Calculated properties

When a Cl atom (bonded to Si, and to 2 Hf of the surface; one of 2 alike) of intact adsorbed Si2Cl6 on clean m-HfO2(001) (0.95 nm⁻² coverage) is calculated with r²SCAN+rVV10 (remark: the surface is metastable, as it has a lower form; at best metastable, as a reacted form is lower), the bond length Cl-Si is 2.22 Å, the shortest bond length Cl-Hf (to the surface) is 2.70 Å, the longest bond length Cl-Hf (to the surface) is 2.98 Å and the height above the adsorbate-free surface's top heavy atom is 1.2 Å.